First-principles data

formula; space group; system; method; remark; result
hexagonal Au5Ba(10-10) slab; #191; 8.0 Å film; DFT-r2SCAN; -; "average nearest-neighbor distance 2.844 angstrom; distance between the top and bottom atomic planes of the slab 6.587 angstrom; shortest interatomic distance d_min 2.658 angstrom"
monoclinic AgO8P3(110) slab; #12; 4.1 Å film; DFT-HSE06; -; "average nearest-neighbor distance 1.602 angstrom; distance between the top and bottom atomic planes of the slab 2.737 angstrom; shortest interatomic distance d_min 1.477 angstrom"
orthorhombic NbSi4Ti(110) slab; #22; 6.2 Å film; DFT-PBEsol; -; "average nearest-neighbor distance 2.443 angstrom; distance between the top and bottom atomic planes of the slab 5.561 angstrom; shortest interatomic distance d_min 2.376 angstrom"
IrMo; -; thin (110)-oriented layer, about 10 Å thick ({100} on the underlying cubic axes), with Rh for the outermost Ir; DFT-PBEsol; -; "average nearest-neighbor distance 2.643 angstrom; separation of the outermost nuclei along the surface normal 7.560 angstrom; nearest-neighbor distance between a substituted site and the rest of the film 2.643 angstrom"
orthorhombic AlPt2(100) slab; #62; 8.1 Å film; DFT-r2SCAN; -; "average nearest-neighbor distance 2.562 angstrom; distance between the top and bottom atomic planes of the slab 7.297 angstrom; shortest interatomic distance d_min 2.507 angstrom"
orthorhombic CoCr3(001) slab; #63; 4.0 Å film; DFT-PBEsol; doubtful; "average nearest-neighbor distance 2.299 angstrom; distance between the top and bottom atomic planes of the slab 1.927 angstrom; shortest interatomic distance d_min 2.289 angstrom"
hexagonal Al3IrPd2Y3(10-10) slab; #189; 18.1 Å film; DFT-r2SCAN; -; "average nearest-neighbor distance 2.713 angstrom; distance between the top and bottom atomic planes of the slab 16.91 angstrom; shortest interatomic distance d_min 2.591 angstrom"
orthorhombic CdHg2STe2(100) slab; #44; 11.2 Å film; DFT-r2SCAN; -; "average nearest-neighbor distance 2.671 angstrom; distance between the top and bottom atomic planes of the slab 9.726 angstrom; shortest interatomic distance d_min 2.481 angstrom"
orthorhombic CoNi3Si4(110) slab; #26; 8.5 Å film; DFT-r2SCAN; -; "average nearest-neighbor distance 2.230 angstrom; distance between the top and bottom atomic planes of the slab 7.647 angstrom; shortest interatomic distance d_min 2.168 angstrom"
monoclinic AsCa2GaGe(010) slab; #11; 8.3 Å film; DFT-r2SCAN; -; "average nearest-neighbor distance 2.613 angstrom; distance between the top and bottom atomic planes of the slab 6.636 angstrom; shortest interatomic distance d_min 2.427 angstrom"
tetragonal ordered Mg0.4Cd0.2Zn0.4Te(100) slab; #119; 8.9 Å film; DFT-HSE06; -; "average nearest-neighbor distance 2.681 angstrom; distance between the top and bottom atomic planes of the slab 7.207 angstrom; shortest interatomic distance d_min 2.612 angstrom"
Ti2W3; -; thin (0001)-oriented layer, about 9 Å thick ({111} on the underlying cubic axes), with Ta for the outermost Ti; DFT-PBEsol; -; "average nearest-neighbor distance 2.624 angstrom; separation of the outermost nuclei along the surface normal 7.854 angstrom; nearest-neighbor distance between a substituted site and the rest of the film 2.605 angstrom"
Ca2ZnN2; I4/mmm; (100) surface, 3.6 Å film; DFT-r2SCAN; -; "average nearest-neighbor distance 1.979 angstrom; distance between the top and bottom atomic planes of the slab 2.511 angstrom; shortest interatomic distance d_min 1.819 angstrom"
orthorhombic Au3Bi2Mg8(010) slab; #65; 7.3 Å film; DFT-r2SCAN; -; "average nearest-neighbor distance 2.782 angstrom; distance between the top and bottom atomic planes of the slab 7.024 angstrom; shortest interatomic distance d_min 2.748 angstrom"
orthorhombic C4NiSc3(100) slab; #71; 3.4 Å film; DFT-r2SCAN; -; "average nearest-neighbor distance 1.766 angstrom; distance between the top and bottom atomic planes of the slab 3.511 angstrom; shortest interatomic distance d_min 1.379 angstrom"
trigonal Cu2MgSrZn2(11-20) slab; #164; 4.3 Å film; DFT-r2SCAN; -; "average nearest-neighbor distance 2.594 angstrom; distance between the top and bottom atomic planes of the slab 2.716 angstrom; shortest interatomic distance d_min 2.428 angstrom"
monoclinic Nb2Ta2Ti(100) slab; #12; 6.7 Å film; DFT-r2SCAN; -; "average nearest-neighbor distance 2.719 angstrom; distance between the top and bottom atomic planes of the slab 4.980 angstrom; shortest interatomic distance d_min 2.704 angstrom"
tetragonal Al5Co2Ni(100) slab; #107; 4.0 Å film; DFT-r2SCAN; -; "average nearest-neighbor distance 2.403 angstrom; distance between the top and bottom atomic planes of the slab 2.646 angstrom; shortest interatomic distance d_min 2.352 angstrom"
dehydroxylated pyrophyllite (Al2O11Si4); -; two-dimensional structure, 1 layer; HSE06+D3; -; "average nearest-neighbor distance 1.627 angstrom; separation of the outermost nuclei along the surface normal 6.784 angstrom; length of lattice vector a 5.302 angstrom; b-axis length 8.931 angstrom"
MgZrNi2; Amm2; (010) surface, 6.7 Å film; DFT-r2SCAN; -; "average nearest-neighbor distance 2.479 angstrom; distance between the top and bottom atomic planes of the slab 5.095 angstrom; shortest interatomic distance d_min 2.362 angstrom"
Ag2Te2S; C2/m; (010) surface, 8.5 Å film; DFT-PBEsol; -; "average nearest-neighbor distance 2.486 angstrom; distance between the top and bottom atomic planes of the slab 7.554 angstrom; shortest interatomic distance d_min 2.376 angstrom"
trigonal AgScSe2(10-10) slab; #164; 6.7 Å film; DFT-HSE06; -; "average nearest-neighbor distance 2.670 angstrom; distance between the top and bottom atomic planes of the slab 5.463 angstrom; shortest interatomic distance d_min 2.626 angstrom"
NbRh; P21/m; (010) surface, 9.1 Å film; DFT-r2SCAN; -; "average nearest-neighbor distance 2.616 angstrom; distance between the top and bottom atomic planes of the slab 6.811 angstrom; shortest interatomic distance d_min 2.614 angstrom"
O2Sr; -; thin (100)-oriented layer, about 10 Å thick, with Se for the outermost O; DFT-PBEsol; -; "average nearest-neighbor distance 1.954 angstrom; separation of the outermost nuclei along the surface normal 10.08 angstrom; nearest-neighbor distance between a substituted site and the rest of the film 1.934 angstrom"
UAsS; P4/nmm; (100) surface, 9.5 Å film; DFT-PBEsol; -; "average nearest-neighbor distance 2.668 angstrom; distance between the top and bottom atomic planes of the slab 7.668 angstrom; shortest interatomic distance d_min 2.627 angstrom"
tetragonal Al3Ti2(110) slab; #83; 8.9 Å film; DFT-r2SCAN; -; "average nearest-neighbor distance 2.725 angstrom; distance between the top and bottom atomic planes of the slab 7.911 angstrom; shortest interatomic distance d_min 2.667 angstrom"
trigonal NiP2Si(11-20) slab; #156; 5.2 Å film; DFT-r2SCAN; -; "average nearest-neighbor distance 2.152 angstrom; distance between the top and bottom atomic planes of the slab 4.110 angstrom; shortest interatomic distance d_min 2.097 angstrom"
monoclinic Ag2BaS2SiTe2(100) slab; #5; 7.1 Å film; DFT-r2SCAN; -; "average nearest-neighbor distance 2.486 angstrom; distance between the top and bottom atomic planes of the slab 7.142 angstrom; shortest interatomic distance d_min 2.112 angstrom"
tetragonal Al2CoCu2(110) slab; #107; 6.3 Å film; DFT-r2SCAN; -; "average nearest-neighbor distance 2.474 angstrom; distance between the top and bottom atomic planes of the slab 4.393 angstrom; shortest interatomic distance d_min 2.419 angstrom"
In4GaAs5; I-4; (100) surface, 19.0 Å film; DFT-r2SCAN; -; "average nearest-neighbor distance 2.581 angstrom; distance between the top and bottom atomic planes of the slab 17.68 angstrom; shortest interatomic distance d_min 2.460 angstrom"
Ta3W2Mo2; P-1; (010) surface, 11.9 Å film; DFT-r2SCAN; -; "average nearest-neighbor distance 2.679 angstrom; distance between the top and bottom atomic planes of the slab 10.87 angstrom; shortest interatomic distance d_min 2.650 angstrom"
monoclinic Ca6SeTe5(010) slab; #12; 6.6 Å film; DFT-HSE06; -; "average nearest-neighbor distance 3.048 angstrom; distance between the top and bottom atomic planes of the slab 4.590 angstrom; shortest interatomic distance d_min 2.931 angstrom"